DD-r2SCAN run on m-HfO2, C atom occupying an O lattice site (CO), 4-coordinate O site, mean O–Hf bond length 2.20 Å, spin-only moments 0 μB (charge 0) and 1 μB (charge -1) (remark: one charge is never the lowest (negative U); a lower electronic state was found; one vibration describes it poorly; from an extrapolated curve; such barriers missed their lab check, and real ones can be far lower) finished: classical barrier for electron capture at charge state 0 (configuration-coordinate diagram) = 0.00 eV, Marcus electron-capture barrier, q = 0 = 0.03 eV